First-principles data

Formula & Symmetry & System & measured & Method & Remark & Result \\
\hline
HfO₂ & - & 2D sheet & - & HSEsol & - & IP 9.10 eV \\
YScSi₂O₇ & C2 & - & - & MACE-MPA-0 (machine-learned potential) & - & volume per atom 12.5 A^3/atom \\
NaBiTe2 & Fdd2 & - & - & MACE-MPA-0 (machine-learned potential) & - & formation energy -0.53 eV atom⁻¹ \\
NaAgB₂H₈ & P3m1 & - & - & DFT-PBEsol & doubtful & direction-averaged hole mass mh (harmonic mean) 0.733 m_e \\
Hf3TiSe8 & - & sheet & - & r2SCAN+SOC & - & E_vac − E_CBM 5.29 eV \\
Si₃CGe₂ & Cm & +2% (010) biaxial strain, out-of-plane dimension fixed & - & DFT-PBEsol & - & mean NN distance 2.136 Å; shortest Ge–X distance (X in the first shell) 2.290 Å; first-shell Ge bond distance (max.) 2.538 Å \\
wurtzite InAs & P6₃mc & - & InAs (F-43m): Poisson's ratio 0.28 (polycrystal), longitudinal speed of sound 4.2 km/s, transverse speed of sound 2.35 km/s; InAs (sphalerite, F-43m): Debye temperature 249 K; InAs (zincblende, F-43m): Knoop hardness 374 kgf/mm² (300 K) & DFT-PBEsol & doubtful & C44 20.64 GPa; Poisson's ratio from the Hill-averaged bulk and shear moduli 0.310; empirically estimated Vickers hardness 3.644 GPa; longitudinal sound velocity vl (polycrystalline) 3.966 km s⁻¹; polycrystalline shear wave velocity 2.080 km s⁻¹; elastic-constant Debye temperature TD 227.4 K \\
Cs₃Bi & Fm3̄m & - & - & DFT-PBEsol & - & bulk modulus K 10 GPa \\
NiPSe₃ & R3 & (0001) biaxial strain, ε = +0.75% & - & r2SCAN+rVV10 & - & CBM effective mass 1.34 m_e \\
hexagonal BaTiO3 & P63/mmc & +2% uniaxial strain along [1-100], other dimensions held & - & DFT-PBE & doubtful & strain-induced change in total energy 4.075 meV/atom \\
Nb₂Sn₂S₆TeSe & P3m1 & - & - & DFT-PBE & - & computed bandgap 0.00 eV \\
Ge₃SiO₈ & C2/m & - & - & DFT-PBEsol & doubtful: it includes the strain energy of another functional's geometry & formation energy -1.99 eV atom⁻¹ \\